DFT results

Task: estimate the WC result for the (11-20) facet of YNaF4 [R-3m, #166] (5.7 Å film) (remark: doubtful: it includes the strain energy of another functional's geometry).
Answer: specific surface energy 0.5 J/m²

Q: What does DFT (PBEsol) give for the (010) facet of MoHfAs4 [Cm, #8] (6.7 Å film)?
A: The specific surface energy is 1.6 J/m².

Q: What does DFT (PBE) give for the (110) facet of Al2NiMn [P4/mmm, #123] (7.8 Å film) (remark: doubtful: it includes the strain energy of another functional's geometry)?
A: The specific surface energy is 1.7 J/m².

Q: What does PET-OMat-S (machine-learned potential) give for a neutral S interstitial in tetragonal SiS2 [I-42d] (24-atom cell, S-rich)?
A: The formation energy E_f is 1.4 eV.